Simulation summary

We ran PBEsol on rescaled r2SCAN geometries on an isolated 1.17 nm thick (110) slab of cubic Nb [#229] (5 atomic layers, with 6.4 N atoms/nm² adsorbed in an ordered layer on the top face, 300 K, current along [001]) (remark: not checked against measurements; functionals differ widely on its moments) and found that its ballistic conductance per unit width is 19.8 G₀/nm, its specific ballistic conductance Gb/A is 1.32 ×10¹⁵ S/m², its ballistic conductance per unit area relative to bulk is 0.670, its fraction of bulk conductivity at the same constant scattering time is 0.520 and its fraction of the adsorbate-free film's ballistic conductance along the same lattice direction is 0.796.